Simulation summary

We ran hybrid DFT (HSE06) on Ir2VW in No. 123 and found that its density of states N(E) averaged over approximately E_F ± 0.4 eV is 0.584 states/eV per atom.

When a slab model of the (100) surface of Ga2HfY2 (~14 Å thick, indexed on the ordered crystal's axes) is calculated with DFT (PBEsol), the a-axis length is 4.264 Å, the lattice constant b is 7.263 Å, the mean nearest-neighbor separation is 2.772 Å and the thickness between the outermost atoms is 13.13 Å.

We ran DFT-LDA on a Zn atom occupying a Cu lattice site in Ca4Cu in No. 114 (12.5% Zn-doped) and found that its density of states N(E) averaged over approximately E_F ± 0.4 eV is 0.983 states/eV per atom.

When La6N6Ni4P3Sb in No. 38 is calculated with PBEsol+DMFT, the long-time d-shell moment in the paramagnet (maximum over sites) is 0.000 μ_B, the largest instantaneous d-shell magnetic moment is 0.759 μ_B and the mass enhancement factor is 1.021.

We ran HSE12+SOC on a slab model of the (100) surface of AgMgSr (slab thickness of about 9 Å, indexed in the ordered cell, Ag atoms nearest the surface replaced with Hg) and found that its work function is 3.05 eV.

We ran SevenNet-0 (machine-learned potential) on LaMg6Y in No. 123 and found that its G_H is 13.94 GPa, its VRH Young's modulus is 37.31 GPa, its elastic tensor component C11 is 60.89 GPa, its elastic tensor component C12 is 21.59 GPa, its elastic tensor component C13 is 33.00 GPa and its elastic tensor component C33 is 48.39 GPa.

When a slab model of the (110) surface of La2Sc (~10 Å thick, outermost La replaced by Ag) is calculated with HISS, the calculated bandgap energy is 0.00 eV.

We ran hybrid DFT (HSE06) on Sb2Zn (001) in No. 96 (10.5 Å thick layer) and found that its E_vac − E_VBM is 4.76 eV.